Computed values

C2H8AuBrN4S2 (C2/c) by r²SCAN+rVV10 -> H 1s orbital occupancy per atom 0.5, occupied H 1s band center relative to the valence band maximum -8.73 eV, S 3p orbital occupancy per atom 4.3, occupied S 3p band center relative to the valence band maximum -2.83 eV, Br 4p orbital occupancy per atom 5.7, occupied Br 4p band center relative to the valence band maximum -1.55 eV